formula; space group; theory; result
ScGeTe3; P21/m; r2SCAN+rVV10; "average Sc Bader charge 1.65 e; average Ge Bader charge 0.46 e; average Te Bader charge -0.70 e"
pentavanadium trisilicide; I4/mcm; r2SCAN; "average V Bader charge 0.77 e; average Si Bader charge -1.28 e"
Ca8AuIn2; C2/m; r2SCAN; "average Ca Bader charge 1.20 e; average Au Bader charge -3.44 e; average In Bader charge -3.09 e"
Sr2CaMoO6; P21/c; r2SCAN; "average Sr Bader charge 1.63 e; average Ca Bader charge 1.57 e; average Mo Bader charge 2.89 e; average O Bader charge -1.29 e"
Ca3Cu6Al2; Im-3m; r2SCAN; "average Ca Bader charge 1.30 e; average Cu Bader charge -0.86 e; average Al Bader charge 0.70 e"
potassium yttrium polyphosphate; C2/c; r2SCAN; "average K Bader charge 0.90 e; average Y Bader charge 2.41 e; average P Bader charge 3.88 e; average O Bader charge -1.57 e"
TiNb12In3; Pmmm; r2SCAN; "average Ti Bader charge 0.93 e; average Nb Bader charge 0.14 e; average In Bader charge -0.85 e"
NaIr(SO4)2; C2/m; r2SCAN; "average Na Bader charge 0.92 e; average Ir Bader charge 1.65 e; average S Bader charge 4.05 e; average O Bader charge -1.33 e"
potassium neodymium tetraphosphate; P21; r2SCAN; "average K Bader charge 0.90 e; average Nd Bader charge 2.42 e; average P Bader charge 3.88 e; average O Bader charge -1.57 e"
Pd3AgAu4; I4/mmm; r2SCAN; "average Pd Bader charge 0.05 e; average Ag Bader charge 0.27 e; average Au Bader charge -0.10 e"
La2Pt2In; P4/mbm; r2SCAN; "average La Bader charge 1.52 e; average Pt Bader charge -1.41 e; average In Bader charge -0.23 e"
Rb2Li2ThO4; C2/m; r2SCAN; "average Rb Bader charge 0.81 e; average Li Bader charge 0.88 e; average Th Bader charge 2.61 e; average O Bader charge -1.50 e"